Computed values

formula & symmetry & method & enthalpy of formation [eV atom⁻¹] \\
\hline
CuNi$_{4}$Ca & P$\bar{6}$m2 & r²SCAN & -0.09 \\
TlSbO$_{3}$ & P6$_{3}$mc & r²SCAN+rVV10 & -1.18 \\
RbSb$_{4}$F$_{13}$ & I4/m & r²SCAN+D3 & -2.53 \\
Mn$_{2}$YCaO$_{6}$ & Pmc2$_{1}$ & r²SCAN+U & -2.81 \\